Simulation summary

compound & space group & functional & result \\
\hline
Heusler YCu2In & Fm-3m & GGA-PBEsol & resistivity anisotropy ρ_max/ρ_min 1.00; ρ_el-ph (T = 300 K, lowest-resistivity direction) 16.40 μΩ cm; resistivity of a square wire of width 8 nm at room temperature 29.3 μΩ cm; Drude scattering time τ at room temperature 12.1 fs; plasma frequency (PBEsol) 4.97 eV; Ziman resistivity ρ_e-ph at T = 77 K 3.20 μΩ cm \\
trigonal Hf2C & P-3m1 & GGA-PBEsol & resistivity anisotropy ρ_max/ρ_min 2.14; ρ_el-ph (T = 300 K, lowest-resistivity direction) 19.16 μΩ cm; resistivity of a square wire of width 8 nm at room temperature 31.6 μΩ cm \\
Pa2PbC & P63/mmc & GGA-PBEsol & resistivity anisotropy ρ_max/ρ_min 1.78; ρ_el-ph (T = 300 K, lowest-resistivity direction) 17.47 μΩ cm \\
L1₁-ordered PtCu & - & GGA-PBEsol & resistivity anisotropy ρ_max/ρ_min 1.67; ρ_el-ph (T = 300 K, lowest-resistivity direction) 2.81 μΩ cm; resistivity of a square wire of width 8 nm at room temperature 7.8 μΩ cm; Drude scattering time τ at room temperature 30.6 fs; plasma frequency (PBEsol) 7.02 eV; Ziman resistivity ρ_e-ph at T = 77 K 0.53 μΩ cm \\
tetragonal YbRu2P2 & I4/mmm & GGA-PBEsol & resistivity anisotropy ρ_max/ρ_min 1.99; ρ_el-ph (T = 300 K, lowest-resistivity direction) 7.05 μΩ cm; resistivity of a square wire of width 8 nm at room temperature 17.2 μΩ cm; Drude scattering time τ at room temperature 30.5 fs; plasma frequency (PBEsol) 3.90 eV; Ziman resistivity ρ_e-ph at T = 77 K 1.30 μΩ cm \\
FeB-type TiB & - & GGA-PBEsol & resistivity anisotropy ρ_max/ρ_min 2.53; ρ_el-ph (T = 300 K, lowest-resistivity direction) 9.28 μΩ cm; resistivity of a square wire of width 8 nm at room temperature 14.4 μΩ cm; Drude scattering time τ at room temperature 16.9 fs; plasma frequency (PBEsol) 4.37 eV; Ziman resistivity ρ_e-ph at T = 77 K 0.70 μΩ cm \\
cubic Ta2MoOs & Fm-3m & GGA-PBEsol & resistivity anisotropy ρ_max/ρ_min 1.00; ρ_el-ph (T = 300 K, lowest-resistivity direction) 7.32 μΩ cm; resistivity of a square wire of width 8 nm at room temperature 26.7 μΩ cm; Drude scattering time τ at room temperature 31.8 fs; plasma frequency (PBEsol) 4.59 eV; Ziman resistivity ρ_e-ph at T = 77 K 0.94 μΩ cm \\
rhombohedral MgZr4C3 & R-3m & GGA-PBEsol & resistivity anisotropy ρ_max/ρ_min 1.95; ρ_el-ph (T = 300 K, lowest-resistivity direction) 23.21 μΩ cm; resistivity of a square wire of width 8 nm at room temperature 51.1 μΩ cm; Drude scattering time τ at room temperature 28.4 fs; plasma frequency (PBEsol) 2.49 eV; Ziman resistivity ρ_e-ph at T = 77 K 2.20 μΩ cm \\
cubic LiNi2Si & Fm-3m & GGA-PBEsol & resistivity anisotropy ρ_max/ρ_min 1.00; ρ_el-ph (T = 300 K, lowest-resistivity direction) 6.03 μΩ cm; resistivity of a square wire of width 8 nm at room temperature 14.7 μΩ cm; Drude scattering time τ at room temperature 16.7 fs; plasma frequency (PBEsol) 6.96 eV; Ziman resistivity ρ_e-ph at T = 77 K 0.78 μΩ cm \\
tetragonal Pd5SiBi & P4/mmm & GGA-PBEsol & resistivity anisotropy ρ_max/ρ_min 1.01; ρ_el-ph (T = 300 K, lowest-resistivity direction) 21.74 μΩ cm; resistivity of a square wire of width 8 nm at room temperature 38.1 μΩ cm; Drude scattering time τ at room temperature 13.8 fs; plasma frequency (PBEsol) 4.03 eV; Ziman resistivity ρ_e-ph at T = 77 K 4.24 μΩ cm \\
CrB-type SrSi & Cmcm & GGA-PBEsol & resistivity anisotropy ρ_max/ρ_min 3.56; ρ_el-ph (T = 300 K, lowest-resistivity direction) 22.47 μΩ cm; resistivity of a square wire of width 8 nm at room temperature 37.6 μΩ cm; Drude scattering time τ at room temperature 19.4 fs; plasma frequency (PBEsol) 2.56 eV; Ziman resistivity ρ_e-ph at T = 77 K 5.11 μΩ cm \\
hexagonal PbTaSe2 & P-6m2 & GGA-PBEsol & resistivity anisotropy ρ_max/ρ_min 2.90; ρ_el-ph (T = 300 K, lowest-resistivity direction) 31.73 μΩ cm; resistivity of a square wire of width 8 nm at room temperature 43.7 μΩ cm \\
tetragonal CaMgAg5 & I-4m2 & GGA-PBEsol & resistivity anisotropy ρ_max/ρ_min 1.01; ρ_el-ph (T = 300 K, lowest-resistivity direction) 6.91 μΩ cm; resistivity of a square wire of width 8 nm at room temperature 23.1 μΩ cm \\
tetragonal ThRu2Si2 & I4/mmm & GGA-PBEsol & resistivity anisotropy ρ_max/ρ_min 2.74; ρ_el-ph (T = 300 K, lowest-resistivity direction) 10.82 μΩ cm; resistivity of a square wire of width 8 nm at room temperature 19.5 μΩ cm; Drude scattering time τ at room temperature 13.3 fs; plasma frequency (PBEsol) 4.43 eV; Ziman resistivity ρ_e-ph at T = 77 K 2.92 μΩ cm \\
D019 Mg3Sn & - & GGA-PBEsol & resistivity anisotropy ρ_max/ρ_min 1.32; ρ_el-ph (T = 300 K, lowest-resistivity direction) 13.19 μΩ cm; resistivity of a square wire of width 8 nm at room temperature 22.4 μΩ cm; phonon-limited resistivity–density product at room temperature 56.4 μΩ cm g/cm³ \\
tetragonal YbNi2P2 & I4/mmm & GGA-PBEsol & resistivity anisotropy ρ_max/ρ_min 1.90; ρ_el-ph (T = 300 K, lowest-resistivity direction) 6.92 μΩ cm; resistivity of a square wire of width 8 nm at room temperature 15.9 μΩ cm; Drude scattering time τ at room temperature 27.1 fs; plasma frequency (PBEsol) 4.22 eV; Ziman resistivity ρ_e-ph at T = 77 K 1.29 μΩ cm \\